Computed values

At the rev-vdW-DF2 level, S3 Se1 Ti1 W1 (P3m1) shows a mean atomic volume of 18.9 Å3/atom.
According to DFT-PBEsol, Ag2 Al5 Ni1 (Pmm2) (-1.2% biaxial strain in the (001) plane) has a mean atomic volume of 15.1 Å3/atom.